compound	symmetry	case	functional	remark	electron effective mass [electron masses]
PbZnTe2	P63mc	-	LDA	doubtful: the gap is so narrow that the bands may be inverted	0.25
Pb2LaNbS2O4	Pmm2	-	PBEsol	-	0.42
MgCd2Se2S	P21	-	PBEsol	-	0.14
GeSiO3	R-3	sheet, 2 layers	LDA	-	1.05
Cs6CuAgO2	P-6m2	-	PBEsol	-	0.56
SnGe2SiO8	Pm	-	r2SCAN+rVV10	-	0.28
ordered TiBr1.5Cl2.5	P1	-	vdW-DF-cx	doubtful	3.48
SiGe5C6	P31m	-	GFN1-xTB (tight binding)	-	0.40
InGaP6O18	P1	-	PBE	-	0.62
ordered In0.2Al0.8Sb	R3m	-	revPBE	-	0.07
ordered Hf0.5Zr0.5Br4	P2	-	PBE+D3(BJ)	doubtful	5.28
AlIn3Ga2As6	P1	-	r2SCAN	-	0.04
InGaAl2Sb4	Cm	-	PBE+D3	-	0.04
Tl2O	R-3m	two-dimensional crystal, 1L nanosheet	r2SCAN	-	0.13
ordered Sc0.625Al0.375N	Cmm2	-	PBEsol	doubtful	0.33
ordered InTe0.75S0.25	Pm	-	PBE+D3(BJ)	doubtful: the gap is so narrow that the bands may be inverted	0.13